Simulation summary

compound; symmetry; case; method; remark; result
a-In–Ga–Zn–O with cation ratio In:Ga:Zn = 2:3:1; -; "O atom (bonded to 2 Ga and 1 Zn; to 1 In, 2 Ga and 1 Zn without the defect; 2.82 Å from the defect) at interstitial H (charge -1; as H on metal; nearest metals Ga at 1.6 Å, In at 1.9 Å, Ga at 2.9 Å, In at 3.3 Å and Ga at 3.4 Å)"; r2SCAN meta-GGA; "not checked against measurements; a learned potential made the glass; usually not the lowest form at this charge; includes a lasting rearrangement of the glass; without the cell's charged background, about 0.2 eV higher per unit of positive charge; with the core hole its sign may differ"; "initial-state O 1s binding energy relative to the average for oxygen in the defect-free film 0.11 eV; change in the atom's initial-state O 1s binding energy on introducing the defect 0.26 eV"
Ga adatom on free-standing monolayer 2H-WS₂; -; -; HSE06 hybrid DFT; "depends on the cell's size; not checked against measurements"; binding energy of the free neutral atom to the sheet (positive if bound) 0.68 eV
wurtzite AlN; P63mc; W on Al's site, net spin 1 μB at charge +2 and 2 μB at charge +1; HISS; "from an extrapolated curve; such barriers missed their lab check, and real ones can be far lower"; classical hole capture barrier at charge +1 from the configuration coordinate diagram 0.91 eV
gallium(III) nitride; -; B atom occupying a Ga lattice site next to interstitial N (B_Ga–Nᵢ), in the q = +3 charge state; r2SCAN meta-GGA; -; "Bader atomic charge at a single N site (distance to defect centre: 0.7 Å) -0.49 e; N Bader charge averaged over 2 atoms of the type with the lower signed value among 2 types 1.8 Å from the defect center -1.84 e; 2-atom average QTAIM charge for the higher-valued of 2 kinds of N site 1.8 Å from the defect centre -0.81 e; ⟨q_Bader⟩ over 2 Ga atoms at 3.1 Å from the defect centre 1.63 e; ⟨q_Bader⟩ over 2 Ga atoms at 3.2 Å from the defect centre 1.57 e; ⟨q_Bader⟩ over 6 Ga atoms at 3.3 Å from the defect centre 1.62 e"
MgSiO₃ with an amorphous structure; -; reaction Si-O + HBr → Si-Br + H-O of one molecule with one Si-O bond, search over bonds of this kind, lowest result; PBE0-D3(BJ) on r2SCAN+rVV10 geometries; "barely checked against measurements; a learned potential made the glass; probably about 0.2 eV too low, to judge by coupled cluster on molecules; the search is unsure in glasses with a metal; the molecule may have easier ways to react; a higher saddle may lie on the way"; transition state energy E_TS (referenced to the free gas and pristine glass) 0.95 eV
HI* → H* + I* on C₆H₆-precovered Mo(110) (1.7 C₆H₆/nm²); -; A = 1.75 nm²; harmonic transition-state theory on RPBE//rev-vdW-DF2; any barrier to entering the layer is left out; common logarithm of the reaction probability per surface collision from the gas phase at 300 °C, layer blocking not included -0.8
H/Si(111) (H-capped everywhere but the reacting site); -; band of the symmetric B-H stretch of BH2 bonded to Si (one mode per cell) at the reacting site after the step BH3(g) → BH2* + H* (at two neighbouring top atoms (bare Si and bare Si)), simulation cell of 1.2 nm²; rev-vdW-DF2; "not checked against measurements; the product may have lower forms"; IR intensity per cell with the field normal to the surface 26 km/mol
hexagonal niobium mononitride; P6̄m2, No. 187; one O atom captured by the Nb monovacancy, O coordinated by 2 Nb and 4 N, vacancy formation energy included, O referenced to O₂ gas and removed Nb to elemental Nb; RPBE on rescaled r2SCAN geometries; not checked against measurements; "solution energy E_sol excluding zero-point energy 2.81 eV; impurity solution energy after r2SCAN zero-point correction 2.87 eV"
one chlorine atom introduced into the amorphous TiSi structure; -; one cell, lowest-energy site, 5 × Ti at 2.35, 2.39, 2.49, 2.53, 2.67 Å, zero-point energy not included; r2SCAN meta-GGA; "not checked against measurements; a most stable site has a host atom moved to another place, and a lower one may have been missed; a learned potential made the glass"; solution energy E_s per dissolved atom at the energetically preferred site, from Cl₂ gas -0.42 eV
rhombohedral IGZO; R3m, No. 160; Si atom occupying a Ga lattice site (Si_Ga), ordered model, q = +1; PBEsol (partly with r2SCAN force constants) + T-matrix; "not checked against measurements; the defect's scattering is probably a little low; a charged defect's resonance can depend on the cell's size; the real, disordered material conducts heat much less well"; frequency of the lowest phonon-scattering resonance, sharp or broad, determined from scattering phase shifts 4.7 THz
non-crystalline Ga-Zn oxide of metal composition Ga:Zn = 1:2; -; "O atom (bonded to 2 Ga and 1 Zn; to 2 Ga and 2 Zn without the defect; 3.00 Å from the defect) at interstitial H (charge -1; as H on metal; nearest metals Zn at 1.6 Å, Zn at 2.0 Å, Zn at 2.4 Å, Ga at 2.5 Å and Ga at 2.9 Å)"; r2SCAN meta-GGA; "such values missed their lab check; a learned potential made the glass; usually not the lowest form at this charge; includes a lasting rearrangement of the glass"; "¹⁷O quadrupole coupling constant (C_Q) 5.00 MHz; electric-field-gradient (EFG) asymmetry η 0.37"
solid Gd(C5H4SiMe3)3 (C5H4SiMe3 has SMILES C[Si](C)(C)c1cc[cH-]c1); -; molecular solid, Pbca (No. 61), 8 formula units per unit cell; rev-vdW-DF2; -; "dens. 1.465 g/cm^3; length of the shortest crystallographic axis 8.174 Å; intermediate unit cell dimension 21.955 Å; max(a, b, c) 28.747 Å"
monoclinic hafnium dioxide; -; La atom occupying a Hf lattice site next to a Zr atom occupying a Hf lattice site (La_Hf–Zr_Hf), spin-polarized, total moment 3 μB at charge state +2 and 2 μB at charge state +1; HISS; "the host itself traps this carrier about as well; this method missed its lab check"; "(2+/+) thermodynamic transition level above the valence band edge 0.76 eV; (2+/+) thermodynamic transition level below the conduction band edge 5.82 eV"
hexagonal vanadium mononitride; P6̄m2, No. 187; Be atom occupying a N lattice site (Be_N); r2SCAN meta-GGA; "not checked against measurements; a structure wasn't relaxed in its final electronic state"; Be impurity formation energy, referenced to bulk Be and N₂ 6.87 eV
amorphous Si₃N₄ terminated with 4.3 F and 4.3 NH per nm²; -; intact adsorbed HfCl4, areal coverage of 0.86 per square nanometer; r2SCAN on r2SCAN+rVV10 geometries; "one small patch, and a learned potential made the glass; the surface is metastable, as it has a lower form"; ΔVL on adsorption with respect to the adsorbate-free substrate 1.23 eV
reaction Ru(acac)2(CO)2* → Ru(acac)(CO)2* + acac* on Ru(10-11); -; acac: acetylacetonate; r2SCAN+rVV10//rev-vdW-DF2; the same calculation in rev-vdW-DF2 missed its lab check; "activation energy from the adsorbed reactant 0.25 eV; transition-state energy relative to the gas-phase reactant -5.24 eV"
amorphous In-Ga-Zn oxide (In:Ga:Zn = 3:2:1); -; "O atom (of a hydroxyl; neighbours Zn at 2.03 Å (which has 4 O), In at 2.23 Å (5 O), In at 2.24 Å (6 O); H at 0.969 Å; 0.97 Å from the defect) at interstitial H (charge +1; as a hydroxyl; nearest metals Zn at 2.3 Å, In at 2.4 Å, In at 2.6 Å, In at 2.7 Å and In at 3.5 Å)"; r2SCAN with half a core hole; "such values missed their lab check; a learned potential made the glass"; "defect-induced shift of the same atom's O K-edge onset 2.38 eV; change in oxygen K-edge X-ray absorption centroid energy from that of the same atom without the defect 1.32 eV"
Co(CO)₃(NO)* → Co(CO)₃* + NO* on H-precovered, Si-terminated CoSi₂(111) (8.1 H/nm²); -; A = 1.12 nm²; harmonic transition-state theory on r2SCAN+rVV10//rev-vdW-DF2; "the same calculation in rev-vdW-DF2 missed its lab check on clean surfaces' barriers; the layer rearranges into a lower form than its reference; counts from the reactant's rearranged layer; the top may be too high, as its layer is in a higher form than the reactant's; DFT didn't follow the whole path; may be too fast, as any rise to the separated fragments isn't counted"; "log10 of the forward rate constant in s⁻¹ at 200 °C 10.1; log10 of the forward rate constant in s⁻¹ at 300 °C 10.3; log10 of the forward rate constant in s⁻¹ at 400 °C 10.4"
SiO₂(101) (α-cristobalite) with a surface hydroxyl density of 4.9 nm⁻² in the form of single silanols; -; "etch step (*NH)3SiF + HF(g) + HF(g) → (*NH)2SiF2 + *NH2 + HF(g) (HF breaking the Si-N back bond, with a second HF as the proton's relay; NH in place of three of the site's O neighbours), cell area 1.63 nm²"; rev-vdW-DF2//r2SCAN+rVV10; "r2SCAN+rVV10 missed its lab check on barriers; a better way to the gas may need less; a higher saddle may lie on the way; the saddle covers only a later part of the step"; overall energy barrier, desorption included (largest energy rise from any state to any later state) 0.78 eV
aqueous-phase [Ga(C₂H₄NO₂)₃]; -; "octahedral, singlet, ligand bound by 3 amine N and 3 carboxyl O; ligand, in any protonation state: glycinate"; B3LYP-D4/C-PCM with no outer waters; -; "length of the N–H bond to the most positive H atom 1.023 Å; ZPE correction 559.5 kJ mol⁻¹; coordination number of gallium 6"
the reaction CHCHCHCC* → C2H2* + CHCC* on Hf/N-terminated HfN(100); -; -; harmonic transition-state theory on r2SCAN+rVV10//rev-vdW-DF2; the same calculation in rev-vdW-DF2 missed its lab check on barriers; "log10 of the forward rate constant in s⁻¹ at 200 °C 2.4; log10 of the forward rate constant in s⁻¹ at 300 °C 4.2; log10 of the forward rate constant in s⁻¹ at 400 °C 5.5; 300 °C reverse rate constant per site at unit coverages, log10(k/s⁻¹) 8.9"
monoclinic gallia; -; Pt atom occupying a Ga lattice site (Pt_Ga), charge 0, spin 1/2, on the Ga site with 6 O at a mean 2.00 Å, about C1 symmetry, nucleus: Pt with 6 O at 2.01 to 2.29 Å, part of the defect and with the most spin; HSE06 hybrid DFT; "transition-metal guests' couplings missed their lab check; much of the isotropic part may be the PAW potential's error; the orbital term is left out, and may be large"; "smallest-magnitude principal value of the ¹⁹⁵Pt hyperfine tensor -137 MHz; middle-magnitude principal ¹⁹⁵Pt HFCC -236 MHz; ¹⁹⁵Pt hyperfine A-tensor eigenvalue of greatest magnitude 560 MHz; ¹⁹⁵Pt isotropic hyperfine coupling, core-polarization part -1309 MHz"
hexagonal 4H-SiC(112̄0), initially bare, with O adsorbed at 3.7 per nm²; -; removal of one surface atom as Si(g), cell area 1.07 nm²; HSE06//r2SCAN+rVV10; "not checked against measurements; a lower structure may exist; a rebuilt layer, which a real surface needn't reach; an upper bound"; ΔE_removal at the most favorable site found, with any ligands drawn from the surface 8.25 eV
gaseous AsCl2(OiPr); -; name: dichloro(isopropoxy)arsine; ωB97X-D3(BJ); -; ZPE correction 2.782 eV